* Zn2InGaO5 (space group P6_3/mmc): DFT-r2SCAN volume 11.8 Å³ per atom
* K2ZnGeS4 (space group I-4): DD-r2SCANH with spin-orbit coupling excess of the least direct gap over the band gap by DD-r2SCANH 0.00 eV
* In2Se2S (space group I4_1md): DFT-HSE06 theoretical least direct gap 2.33 eV, theoretical band gap with spin-orbit coupling 2.26 eV
* TaOs (space group Pm-3m): DFT-r2SCAN magnetic moment 0.00 μB per atom
* ordered AgAlSe1.5S0.5(001) (space group C2): DFT-r2SCAN surface energy 0.44 J/m²
* YCu4Si2(041) (space group Cmmm): DFT-r2SCAN adsorption energy of whole H2 in r2SCAN -0.19 eV
* GeTe2 (space group I-42d): HSE06 with spin-orbit coupling where it matters, averaged at 300 K, over all directions mean hole mass in HSE06 0.42 mₑ
* HoAlO3 (holmium aluminate) (space group Pnma), (121) face: DFT-r2SCAN (remark: 4f levels left out) ionization energy 6.68 eV
* Y4InN3(10-13) (space group P6_3/mmc): r2SCAN+rVV10 (remark: perhaps lowered by a distortion) surface energy 1.67 J/m²
* Pd2Al (space group Cmmm): DFT-r2SCAN shear modulus 54 GPa, Young's modulus 147 GPa
* Sc3BO6(110) (space group Pnma): DFT-r2SCAN surface energy 1.44 J/m²
* Sc2O2(TeO3) (space group P2_1/c): DD-r2SCANH with spin-orbit coupling excess of the least direct gap over the band gap by DD-r2SCANH 0.12 eV